Calculated properties

Formula	Space group	System	Method	Remark	Result
A-La₂O₃	-	Oᵢ–Zr(La), charge 0, spin 1/2, about Cs symmetry, nucleus: O with 1 O at 2.12 Å and 5 La at 2.42 to 2.99 Å, with the most spin	HSE06	this charge is never the stable one	net p spin on the atom (in its PAW sphere) 0.422 electrons
amorphous indium gallium zinc oxide with an atomic ratio of In:Ga:Zn = 4:1:1	-	In atom (bonded to 7 O; to 6 O without the defect; 3.94 Å from the defect) at interstitial H (charge -1; as H on metal; nearest metals Zn at 1.7 Å, In at 1.9 Å, In at 3.1 Å, Zn at 3.2 Å and In at 3.2 Å)	r2SCAN	such values missed their lab check, which had only other elements; a learned potential made the glass; usually not the lowest form at this charge	quadrupole coupling C_Q of ¹¹⁵In 86 MHz; field-gradient asymmetry η 0.74
GaAs	-	Hᵢ–V(As), net magnetization 1 μB (q = -1), 0 μB (q = -2)	HISS + one-dimensional multiphonon theory with HSE06 coupling	one charge is never the lowest (negative U); the same atoms are lower as another defect; one vibration describes it poorly; such values missed their lab check badly, and real capture can be far faster	direct multiphonon capture cross-section at 300 K (electron capture at charge -1) 6.9e-19 cm²
the aqueous equilibrium [Bi(C2H5NO2)(OH)(H2O)3]²⁺ ⇌ [Bi(C2H4NO2)(OH)(H2O)3]⁺ + H⁺	-	ligand, in any protonation state: glycinate	ωB97M-V/SMD//B3LYP-D4 with no outer waters and a literature proton hydration energy	this method missed its lab check; the method's mean absolute error on like measurements is 4.1 log units	pKa at 25 °C -0.9; standard Gibbs energy of reaction at 25 °C -4.9 kJ/mol
SiH2(NHtBu)2 adsorbed on Ge(100)-(2×1), with one OH and one H on each dimer, and every OH on the same side of the row	-	associative (non-dissociative) adsorption at 0.39 nm⁻²	r2SCAN+rVV10	at best metastable, as a reacted form is lower in r2SCAN+rVV10	shortest hydrogen bond (O-H···N, from the surface's H to the acceptor) 1.76 Å; largest change in Si-N bond length on adsorption 0.022 Å; largest change in C-N bond length on adsorption 0.021 Å; largest change in N-H bond length on adsorption 0.011 Å
gas-phase product complex of the ligand metathesis Ni(acac)2 + SiH₂I₂ → Ni(acac)I + SiH₂IOC(CH₃)(CHC(CH₃)(O))	-	triplet; acac: acetylacetonate	ωB97X-D3(BJ)	a ground state's spin is unsure	entropy at 298 K and 1 bar relative to the separated reactants -188.5 J/(mol K)
the gas-phase abstraction Pt(CH3)2(CO)2 + NH2 → Pt(CH2)(CH3)(CO)2 + NH3	-	-	ωB97X-D3(BJ)	-	Hirshfeld charge on the Pt in the first product 0.25 e; N-H distance (new bond in the second product) 1.01 Å; N-H Mayer bond order (new bond in the second product) 1.00; Hirshfeld charge on the N in the second product -0.33 e
non-crystalline In-Ga oxide of metal composition In:Ga = 2:1	-	In atom (bonded to 5 O; 3.22 Å from the defect) at interstitial H (charge -1; as a hydroxyl; nearest metals In at 2.8 Å, In at 2.8 Å, In at 3.0 Å, In at 3.0 Å and In at 3.2 Å)	r2SCAN	not checked against measurements; a learned potential made the glass; metals trap two of the electrons, and in HSE06 such forms are almost never as stable as charge +1; includes a lasting rearrangement of the glass; without the cell's charged background, about 0.2 eV higher per unit of positive charge; with the core hole its sign may differ	initial-state In 1s binding-energy shift (relative to its element's mean in the defect-free film) 0.10 eV; initial-state In 1s binding-energy shift (relative to the same atom without the defect) 0.07 eV
GaN	-	Mn(Ga)–As(N), charge +2, spin 1, about C3v symmetry, nucleus: Ga with 4 N at 1.91 to 2.01 Å, 2.91 Å from the atom with the most spin, mean of 3 alike	r2SCAN on HSE06 geometries	-	quadrupole coupling eQVzz/h of ⁶⁹Ga 26.5 MHz; net spin on the atom (in its Voronoi cell) 0.009 electrons
surface reaction Ti(CH₃)₂* + H* → Ti(CH₃)* + CH₄* on an Si/Ti-terminated C54-TiSi₂(131) slab in the a < b < c axis setting	-	-	harmonic transition-state theory on rev-vdW-DF2	this method missed its lab check on barriers; the saddle is only one stage's, and another may be higher; DFT didn't follow the whole path	log10 of the forward rate constant in s⁻¹ (200 °C, per site at unit coverages) -1.0; log10 of the forward rate constant in s⁻¹ (300 °C, per site at unit coverages) 1.5; log10 of the forward rate constant in s⁻¹ (400 °C, per site at unit coverages) 3.3; log10 of the backward rate constant in s⁻¹ (300 °C, per site at unit coverages) 6.6
rutile TiO2	P42/mnm	Ga on Ti's site next to a vacancy of O, charge +1, atom: Ti with 5 O at 1.78 to 1.93 Å, 2.3 Å from the defect	r2SCAN	-	Bader charge of Ti (ground state) 2.28 e; change in the Bader charge of Ti (from the perfect crystal) -0.07 e
ferroelectric orthorhombic HfO₂	-	Si(Hf)–Al(Hf), charge 0, spin 1/2, about C1 symmetry, nucleus: Si with 4 O at 1.64 to 1.67 Å, part of the defect, 2.82 Å from the atom with the most spin	HSE06	a lower, rearranged state exists; the electron may be partly the host's own; the isotropic part lacks core polarization	principal ²⁹Si hyperfine value (smallest in size) 2.47 MHz; principal ²⁹Si hyperfine value (middle in size) 3.34 MHz; principal ²⁹Si hyperfine value (largest in size) 3.66 MHz
tetragonal WSi₂	No. 139	point defect Sᵢ, p(H₂S) = p(H₂) = 1 bar, assuming no compound formation	r2SCAN	not checked against measurements	log10 of the solubility in S atoms per host atom (100 °C) -102.6; log10 of the solubility in S atoms per host atom (400 °C) -58.2; log10 of the solubility in S atoms per host atom (800 °C) -37.5
TaSi2	P6222	free-standing 0.82 nm diameter [10-10] nanowire, 30 atoms per repeat, as Ta10Si20	PBEsol on rescaled r2SCAN geometries	not checked against measurements	excess energy over the bulk crystal (0 K) 1.029 eV/atom; excess energy per nominal surface area (0 K) 2.34 J/m²
bimolecular oxidative-addition reaction between RuH₂(PF₃)₃(g) and CH₃OH(g) producing RuH₃(CH₃O)(PF₃)₃(g)	-	-	r2SCAN-D4//ωB97X-D3(BJ)	the same calculation in ωB97M-V missed its lab check on transition metals' reaction enthalpies; a species has a lower, rearranged form; a species is a high-lying quintet, not what would really form	reaction enthalpy at 298 K 484.8 kJ/mol
vacancy-compensated Ce-doped ZnO in the layered hexagonal phase, kept flat, with 4.17% Ce and 4.17% vacancies per cation site	-	cell and ions relaxed to zero stress, single Zn₄₄Ce₂O₄₈ SQS cell	r2SCAN+rVV10	not checked against measurements	energy relative to the wurtzite phase 114.4 meV per formula unit